First-principles data

r2SCAN+rVV10//PBE0-D3(BJ) predicts that the gas-phase reaction CH3C(CH2)NCH2 → CH3CCH + CH2NH (remark: not checked against measurements) has an enthalpy of reaction at 298 K of 163.1 kJ/mol.